formula & space group & case & expt. & theory & remark & formation energy [eV/atom] \\
\hline
ordered Hf$_{0.5}$Zr$_{0.5}$S$_2$ & P$\bar{4}$m2 & - & - & vdW-DF & - & -1.6 \\
tricobalt nitride (Co$_3$N) & P6$_3$22 & - & - & RPBE & doubtful: it includes the strain energy of another functional's geometry & 0.2 \\
TiWO$_5$ & Pmn2$_1$ & - & - & DFT-LDA & doubtful: it includes the strain energy of another functional's geometry & -2.8 \\
In3Ga5N4As4 & P3m1 & - & - & DFT-LDA & doubtful: it includes the strain energy of another functional's geometry & -0.1 \\
In$_3$Ga$_3$AlAs$_7$ & R3m & - & - & PET-MAD-S 1.6+D3(BJ) (machine-learned potential) & - & -0.4 \\
Au$_3$Cd$_3$AlAs & Pmm2 & - & - & SevenNet-0 (machine-learned potential) & - & -0.1 \\
CoNi$_3$Si$_8$ & R$\bar{3}$m & - & - & LAK & doubtful: it includes the strain energy of another functional's geometry & -0.2 \\
Au$_7$Cu & C2/m & - & - & DFT-LDA & doubtful: it includes the strain energy of another functional's geometry & 0.0 \\
Mo$_3$C$_2$ & Pnma & - & Mo3C2 (phase not stated): formation enthalpy -64 kJ/mol & DFT (PBE) & - & -0.1 \\
SbFeAl$_2$O$_6$ & R3 & - & - & PBE+U & - & -2.4 \\
AuAlO2 & R-3m & - & - & DFT (PBE) & - & -1.9 \\
PbZnS$_2$ & R$\bar{3}$m & - & - & DFT-LDA & doubtful: it includes the strain energy of another functional's geometry & -0.6 \\
hexagonal GeSb4Te7 & P-3m1 & - & formation enthalpy -135.32 kJ/mol, or -0.11687 eV/atom (layered tetradymite-like, 298 K, silver-saturated, extrapolated from 455-505 K, EMF of galvanic cells) & SCAN & doubtful: it includes the strain energy of another functional's geometry & -0.1 \\
TiPtSe2Te2 & Pm & - & - & optB88-vdW & - & -0.6 \\
Sn$_3$Se$_2$Te & P$\bar{3}$m1 & - & - & rSCAN & - & -0.4 \\
LaYNb2O8 & C2 & - & - & DFT (PBEsol) & doubtful: it includes the strain energy of another functional's geometry & -3.2 \\
θ-dinickel silicide & - & - & Ni2Si (anti-PbCl2 type, low-temperature form, Pnma): formation enthalpy -0.455 eV/atom (298 K) & DFT-LDA & - & -0.6 \\
Ga2BAs2Sb & Cm & - & - & PBE+D3 & - & 0.0 \\
Ca$_2$AgSn & Amm2 & - & - & PET-OMAD-S (machine-learned potential) & - & -0.5 \\
Li$_2$SnWO$_6$ & P4/m & - & - & DFT (PBEsol) & - & -2.0 \\
GaB$_5$N$_4$P$_2$ & Cm & - & - & MACE-MPA-0 (machine-learned potential) & doubtful: it includes the strain energy of another functional's geometry & -0.4 \\
AuGaH4 & Cmmm & - & - & DFT (PBE) & doubtful: it includes the strain energy of another functional's geometry & 0.3 \\
PtSSe & - & sheet & - & DFT (PBEsol) & - & -0.4 \\
Ru$_3$Pd$_2$Ge$_2$Si$_3$ & Cmmm & - & - & DFT (PBEsol) & - & -0.4 \\
PtCuAl2 & P-3m1 & - & - & PET-OMAD-S (machine-learned potential) & - & -0.5 \\
La2PbZrO6 & R-3 & - & - & DFT (PBEsol) & - & -3.0 \\
TaVO$_4$ & P2/m & - & - & DFT (PBE) & not the ground state & -2.6 \\
ZnCuTe2 & P4/mmm & - & - & MACE-MPA-0 (machine-learned potential) & - & -0.1 \\
AuAg2In & P3m1 & - & - & DFT (PBE) & - & 0.0 \\
SrIr2 & Fd-3m & - & - & DFT (PBEsol) & - & -0.2 \\
HfO2 & P3121 & - & HfO2 (phase not stated): formation enthalpy -1114 kJ/mol (298 K) & SCAN & doubtful: it includes the strain energy of another functional's geometry & -3.5 \\
antimony sulfide (Sb$_2$S$_3$) & C2/m & - & Sb2S3 (amorphous): formation enthalpy -0.305 eV/atom (298 K, orange form) & MACE-MPA-0 (machine-learned potential) & doubtful: it includes the strain energy of another functional's geometry & -0.2 \\